formula	space group	system	theory	remark	CBM depth below vacuum [eV]	experimental value
AuSeO3	P-1	(100) surface, ending in O over Se and O, from the bulk band edges	r2SCAN+rVV10	-	4.44	-
GaAl<sub>3</sub>O<sub>6</sub>(100) surface	P-1	terminated by 2 O, with 2 Al beneath, from the bulk band edges	r2SCAN	-	3.70	-
57R-SiC(01-12) surface	-	terminated by SiC (out of Si<sub>3</sub>C<sub>3</sub>), with SiC (out of Si<sub>4</sub>C<sub>4</sub>), a half-occupied layer of Si<sub>4</sub>C<sub>4</sub>, Si<sub>4</sub>C<sub>4</sub>, Si<sub>3</sub>C<sub>3</sub> (out of Si<sub>4</sub>C<sub>4</sub>) and Si<sub>3</sub>C<sub>3</sub> beneath, from the bulk band edges	HSE06	-	3.76	SiC (4H, P63mc): electron affinity 3.5 eV (300 K)
La<sub>3</sub>SnO<sub>6</sub>(0001) surface	R-3	terminated by a half-occupied layer of Sn, with 3 O beneath, from the bulk band edges	HSE06	-	0.98	-
La<sub>2</sub>W<sub>3</sub>O<sub>12</sub>(010) surface	C2/c	terminated by 4 O, with 2 O beneath, from the bulk band edges	HSE06	-	3.19	-
vacancy-ordered double perovskite Cs<sub>2</sub>SnCl<sub>6</sub>(110) surface	-	terminated by 2 Cl, with Cs<sub>2</sub>SnCl<sub>2</sub> beneath, from the bulk band edges	HSE06	-	4.32	-
BaLa<sub>2</sub>MnS<sub>5</sub>(101) surface	I4/mcm	terminated by a half-occupied layer of S, with S and La beneath, from the bulk band edges	r2SCAN	-	3.85	-
cubic SrHfO3	Pm-3m	(100) surface, ending in SrO over HfO2, from the bulk band edges	r2SCAN	-	0.36	-
Na<sub>3</sub>MgHP<sub>2</sub>O<sub>8</sub>(001) surface	P-1	terminated by a half-occupied layer of NaH, with O beneath, from the bulk band edges	HSE06	-	0.00	-
BiMg2VO6	Cmcm	(110) surface, ending in MgO over 2 O, from the bulk band edges	r2SCAN	-	2.82	-
SrCa(O<sub>2</sub>)<sub>2</sub>(20-1) surface	C2/m	O-terminated, with Sr beneath, from the bulk band edges	r2SCAN	-	1.14	-
Ti<sub>2</sub>FeNiSb<sub>2</sub>(10-11) surface	R3m	Sb-terminated, with Ti and Ni beneath, from the bulk band edges	r2SCAN	-	3.83	-
C3H6MnN4O4	Pca21	(010) surface, ending in N over N and N, from the bulk band edges	r2SCAN+rVV10	-	3.44	-
Mg<sub>3</sub>VO<sub>4</sub>(241) surface	Cmmm	Mg<sub>3</sub>VO<sub>4</sub>-terminated, with Mg<sub>3</sub>VO<sub>4</sub> beneath, from the bulk band edges	HSE06	-	1.07	-
SrCaCu<sub>2</sub>As<sub>2</sub>(0001) surface	P-3m1	terminated by a half-occupied layer of Sr, with CuAs beneath, from the bulk band edges	r2SCAN	The ionisation energy lies outside the usual range, so it may be wrong	1.64	-
Sr<sub>2</sub>WO<sub>5</sub>(100) surface	Pnma	terminated by a half-occupied layer of O, with Sr beneath, from the bulk band edges	HSE06	-	1.81	-